single Na atom adsorbed on clean RuAl(110) by transition-state theory on RPBE with rev-vdW-DF2's prefactor (remark: the same calculation in r2SCAN+rVV10 missed its lab check on barriers) => rate per path of hopping in the second easiest direction (25 °C) 1.4e+10 s⁻¹, rate per path of hopping in the second easiest direction (100 °C) 3.7e+10 s⁻¹
GaAs, Si-for-As substitution complexed with the Li interstitial, in its lowest form at each charge by r2SCAN => relaxation volume (charge 0) 6.3 Å³, slope of the formation energy with tensile biaxial strain in the (001) plane (charge 0) -33 meV/%, slope of the formation energy with tensile strain under uniaxial stress along [110] (charge 0, minimum over orientations) -18 meV/%, slope of the formation energy with tensile strain under uniaxial stress along [110] (charge 0, maximum over orientations) -14 meV/%